compound & space group & system & theory & remark & result & observed \\
\hline
monoclinic NaNd$_{2}$OsO$_{6}$ & P2$_{1}$/c, No. 14 & - & r²SCAN & 4f moments left out & magnetization M 0.00 Bohr magnetons per atom & - \\
TlMnF4 & C2/c & - & r²SCAN & - & volume per atom 15.2 Å³/atom & - \\
tetragonal Fe$_{2}$NiPd & P4/mmm, No. 123 & - & r²SCAN & - & E$_{form}$ -0.09 eV atom⁻¹ & - \\
hexagonal Cs$_{3}$PtO$_{3}$I & P6$_{3}$/m, No. 176 & - & HSE & - & calculated band gap E$_{g}$ 2.95 eV & - \\
monoclinic Ba$_{2}$Sr$_{48}$Zn$_{21}$ & P2/m, No. 10 & - & r²SCAN & - & volume per atom 41.6 Å³/atom & - \\
orthorhombic Ba$_{13}$Ir$_{2}$Zn$_{4}$ & Immm, No. 71 & - & r²SCAN & - & volume per atom 46.4 Å³/atom & - \\
Mo2MnB2 & P4/mbm & - & GGA-PBE & - & magnetization M 0.00 Bohr magnetons per atom & - \\
cubic Ba$_{2}$CaWO$_{6}$ (barium calcium tungstate) & Fm-3m, No. 225 & - & PBE0 & - & E$_{form}$ -2.87 eV atom⁻¹ & - \\
Mg2NiCo2O5 & P-1 & - & r2SCAN+U & - & magnetization M 0.60 Bohr magnetons per atom & - \\
orthorhombic TlFeCl$_{3}$ (thallium iron trichloride) & Cmmm, No. 65 & transition: Néel & r2SCAN+U linear response, Monte Carlo & - & Néel temperature from linear-response theory 152 K & - \\
trigonal Ti$_{3}$Co$_{4}$Ge$_{2}$Si & P3m1, No. 156 & - & r²SCAN & - & ρ 6.88 g/cm^3; cohesive energy of the solid 5.10 eV atom⁻¹ & - \\
orthorhombic MgSiO$_{3}$ (magnesium metasilicate) & Cmme, No. 67 & - & r²SCAN & - & ρ 2.39 g/cm^3; energy relative to competing phases 67 meV atom⁻¹; cohesive energy of the solid 5.98 eV atom⁻¹ & MgSiO3 (phase not stated): density 3.19 g/cm³ (monoclinic) \\
alpha-cobalt sulphate & - & - & PBEsol+U+V & - & d character of the VBM (PBEsol+U+V) 3 %; average linear-response Hubbard U 8.24 eV; mean extended Hubbard parameter V for metal–ligand pairs (linear response) 1.14 eV & - \\
HoPt2Ge2 & P4/nmm & - & GGA-PBE & - & energy relative to competing phases 25 meV atom⁻¹ & - \\
NbOI2 & C2 & - & HSE & - & calculated minimum direct energy gap 1.64 eV & - \\
CsVO3 & Pbcm & - & r²SCAN & - & magnetization M 0.00 Bohr magnetons per atom & - \\
hexagonal LiYSn & P6$_{3}$mc, No. 186 & - & GGA-PBE & - & magnetization M 0.00 Bohr magnetons per atom & - \\
orthorhombic GdPtIn & Pnma, No. 62 & - & r²SCAN & - & magnetization M 2.42 Bohr magnetons per atom & - \\
Cs2BeSn & Cmcm & no spin & r²SCAN & - & volume per atom 41.4 Å³/atom & - \\
rhombohedral CsICl$_{2}$ (caesium dichloroiodide) & R-3m, No. 166 & - & r2SCAN+rVV10, from the elastic constants & - & polycrystalline P-wave velocity V$_{P}$ 2.62 km s⁻¹; polycrystalline transverse sound velocity 1.47 km s⁻¹; Debye characteristic temperature from elastic data 148 K & - \\
tetragonal ZnV$_{2}$O$_{6}$ (zinc metavanadate) & I4/mmm, No. 139 & - & r²SCAN & - & magnetization M 0.00 Bohr magnetons per atom & - \\
cubic MnCu$_{2}$Zn & Fm-3m, No. 225 & double counting: fixed, kelvin: 600 & PBEsol+DMFT at 600 K with a fixed double counting & - & magnetic-ion contribution to the states at the poorer edge of the DMFT gap (0 if there is no gap or a wide band sets it) 0.0 % & - \\
Ca4MnTe5 & R-3m & - & r²SCAN & - & E$_{form}$ -1.62 eV atom⁻¹ & - \\
rhombohedral Dy$_{2}$SiTe & R-3m, No. 166 & - & GGA-PBEsol & - & Fermi-level DOS projected onto Dy d orbitals 0.18 per eV per Dy atom & - \\